Calculated properties

crystal, symmetry, case, method, remark, result
SiO₂ (amorphous), -, one HCl molecule, transition-state theory on r2SCAN+rVV10, not checked against measurements; a learned potential made the glass; uncertain by an order of magnitude or more; a real film may be far more permeable, "decadic logarithm of the gas permeability coefficient in mol/(m s Pa), low-concentration limit, 200 °C, median of 5 model cells -28.8; decadic logarithm of the gas permeability coefficient in mol/(m s Pa), low-concentration limit, 400 °C, median of 5 model cells -24.8; decadic logarithm of the gas permeability coefficient in mol/(m s Pa), low-concentration limit, 900 °C, median of 5 model cells -20.6"
the gas-phase dissociative ionization e⁻ + PtBr(CO) → PtBr + CO⁺ + 2 e⁻, -, -, r2SCAN-D4//ωB97X-D3(BJ), not checked against measurements, minimum energy thermochemically required for the reaction at 0 K 16.87 eV
CHF elimination from gaseous CH₂FCHF⁺ yielding CH₂F⁺, -, "parent molecule: 1,2-difluoroethyl radical", ωB97M-V//ωB97X-D3(BJ), not checked against measurements, dissociation energy D_0 4.28 eV
"wz-AlN:Ca,Sn with 4.17% Ca and 4.17% Sn as percentages of all cation sites", -, "zero external stress, random alloy modelled by one Al₄₄Ca₂Sn₂N₄₈ SQS, no domain walls", r2SCAN+rVV10, not checked against measurements, "stress-form piezoelectric constant (e33) 1.55 C/m2; stress-form piezoelectric constant (e31) -0.61 C/m2; stress-form piezoelectric constant (e15) -0.35 C/m2; clamped-film piezoelectric coefficient e31,f -1.10 C/m2"
bare Pt(111) substrate, -, "ordered monolayer of the thiol C4H10S (R-SH → RS* + ½ H2, R = butyl), 4.28 molecules/nm², 2 per cell", optB88-vdW on rev-vdW-DF2 geometries, not checked against measurements; noisy by about 0.05 eV, bare-substrate work function 5.99 eV
single Mn atom on freestanding monolayer 1H-WSe₂ with one W and its six coordinating Se atoms removed, -, "adsorption configuration, supercell of 74 atoms excluding the adatom", HSE06+rVV10 on r2SCAN+rVV10 geometries, -, "E_HOMO − E_vac (atom side) -5.44 eV; bottom empty electronic level, measured from the vacuum level on the side where the atom sits -5.03 eV"
gaseous thiophene, -, -, CCSD(T)//ωB97X-D3(BJ), -, IP_vert 9.12 eV; adiabatic ionisation energy 8.84 eV
Pt₅AgSi, P4/mmm, -, GGA-PBEsol, -, lattice constant a 3.9126 angstrom; c-axis length 7.0244 angstrom
"substrate-free TiO₂ film (tetragonal rutile, P42/mnm) with (101) orientation and 3 layers of cations", -, before adsorption, one-shot HSE06 on r2SCAN+rVV10 orbitals and geometries, not checked against measurements; the k-mesh can miss a band edge, mean IE of the two faces 7.49 eV
Si(100)-(2×1):H with one H on each dimer atom, -, "etch step (*O)(*Si)(*SiH)SiF + HF(g) + H2O(g) → (*O)(*Si)SiF2 + *SiH2 + H2O(g) (HF breaking the Si-Si dimer bond, with H2O as the proton's relay; O inserted in one of its back bonds), 1.18 nm² supercell", RPBE//r2SCAN+rVV10, not checked against measurements, "total binding energy of the two co-adsorbed molecules before reaction (negative if bound) -0.28 eV; reaction energy ΔE = E(separated products) − E(separated reactants) -1.31 eV; reaction energy before product desorption, relative to the separated reactants -1.24 eV; desorption energy of the gaseous reaction product -0.07 eV"
the reaction SiBr2N(CH3)2* → N(CH3)2* + SiBr2* on Si-terminated Mo3Si(110), -, -, rev-vdW-DF2, this method missed its lab check, activation energy from the adsorbed reactant 0.60 eV
ZnEt2 adsorbed on bare hexagonal La2O3(0001), -, "molecular adsorption, coverage 0.83 nm⁻²", ωB97M-V//r2SCAN+rVV10, not checked against measurements, "adsorption energy, defined as E(adsorbate/surface) − E(surface) − E(free adsorbate) -1.15 eV"
gas-phase dissociative ionization e⁻ + ZnHPh → ZnH⁺ + Ph + 2 e⁻, -, -, B2GP-PLYP-D3(BJ)//ωB97X-D3(BJ), not checked against measurements, minimum energy thermochemically required for the reaction at 0 K 11.45 eV
gas-phase reaction GeBr2 → GeBr + Br, -, -, PBE0-D3(BJ), -, reactant Ge-Br distance to the leaving group 2.337 angstrom; Wiberg-Mayer bond order to the leaving group (total) 1.11; inverse compliance constant of the breaking bond 178 N/m; QTAIM charge of the leaving ligand in the reactant -0.49 e; ΔE_elec for dissociation into unrelaxed fragments 357 kJ/mol
"CN(ads) on θ-phase CuAl₂(001), Al termination", -, supercell area of 1.46 nm², rev-vdW-DF2, the surface itself rearranges, "work function at a coverage of 4.1 per nm² 5.13 eV; adsorbate Bader charge, averaged over the adlayer, at 4.1 adsorbates/nm² -1.26 e; work function at a coverage of 6.8 per nm² 5.44 eV"
the reaction 1/2 [RhCl(CO)2]2(g) + 1/6 B2H6(g) → Rh(s) + 1/3 BCl3(g) + 2 CO(g) + 1/2 H2(g), -, -, r2SCAN+rVV10//rev-vdW-DF2, "this method missed its lab check, putting depositions too far uphill", electronic reaction energy ΔE_r 1.30 eV; ΔG at 200 °C with each gas at 1 bar -0.27 eV; ΔG at 300 °C with each gas at 1 bar -0.56 eV; ΔG at 400 °C with each gas at 1 bar -0.84 eV